Crystal  System  Method  Remark  Result
R-type (parallel) bilayer GaS sliding from the AbbA BccB state to the AbbA CaaC state  under -4% biaxial strain, stacking listed bottom to top, anions in uppercase  rev-vdW-DF2  not checked against measurements  in-plane lattice parameter a constrained to the monolayer value with the stated strain applied 3.456 Å; change in the electrostatic potential jump, upper minus lower vacuum 35.9 mV; out-of-plane 2D switchable polarisation (magnitude of ΔP$_z$/2) 0.159 pC/m; ideal interlayer shear strength 263 MPa; 2D elastic tensor component C$_{11}$ of one layer 111.2 N/m; 2D elastic tensor component C$_{12}$ of one layer 32.3 N/m
a 6-layer stack of BN in Ab Ca Ab Ca Ab Bc stacking  sites lettered from the bottom, anions in capitals  r²SCAN+rVV10  -  fixed lattice constant (a = a$_{monolayer}$) 2.498 Å; electrostatic potential difference (vacuum above minus vacuum below) 123.9 mV; perpendicular 2D polarization P$_⊥$ (positive from bottom to top) 1.097 pC/m
parallel bilayer of H-WTe2 on GaS sliding from AbbA BcB to AbbA CaC stacking  stacking order: bottom → top, anions: uppercase, in-plane lattices: strained to match  rev-vdW-DF2  not checked against measurements  lattice parameter 3.565 Å; change in the electrostatic potential jump, upper minus lower vacuum 67.1 mV; out-of-plane 2D switchable polarisation (magnitude of ΔP$_z$/2) 0.297 pC/m